hafnon (HfSiO4), Si-on-Hf antisite defect complexed with N incorporated on the O sublattice, charge 0, spin 1/2, about Cs symmetry, nucleus: Si with 5 O at 1.80 to 2.00 Å, 1 N at 1.93 Å and 1 Si at 2.61 Å, part of the defect, 1.93 Å from the atom with the most spin / HSE06 / spin-up minus spin-down electron count in the atom's Voronoi cell: -0.012 electrons / net s-electron spin within the atom's projector augmented-wave sphere: -0.005 electrons / integrated p spin density inside the atomic PAW sphere: -0.007 electrons / Nd↑ − Nd↓ in the atom's PAW sphere: -0.001 electrons
non-crystalline In-Zn oxide of metal composition In:Zn = 5:1, In atom (bonded to 6 O; 2.94 Å from the defect) at interstitial H (charge -1; as H on metal; nearest metals In at 1.8 Å, Zn at 1.9 Å, In at 2.8 Å, Zn at 2.9 Å and In at 2.9 Å) / HSE06 on r2SCAN geometries (remark: such values missed their lab check, which had only other elements; a learned potential made the glass; usually not the lowest form at this charge) / ¹¹⁵In quadrupole coupling C_Q (eQV_zz/h): 211 MHz